DFT results

r²SCAN+rVV10 gives a surface O atom (bonded to 2 Hf, and to Hf of the adsorbate; 0.2 Å below the adsorbate-free surface's top heavy atom) beside the adsorbed product of the step O-H* + (O)2Hf(NMe2)2* → (O)3Hf(NMe2)* + HNMe2 (earlier: Hf(NMe2)4 binds at O-H and loses NMe2 as HNMe2, then the grafted group loses NMe2 as HNMe2 to another O-H) on hydroxylated (001) surface of monoclinic HfO2 with 7.6 bridging OH groups per nm² (adsorbate coverage of 0.95 per nm²) (remark: the product may have lower forms) a shortest O–Hf bond of 2.09 angstrom, a longest O–Hf bond of 2.11 angstrom and an O(surface)-Hf(adsorbate) bond distance of 2.08 angstrom.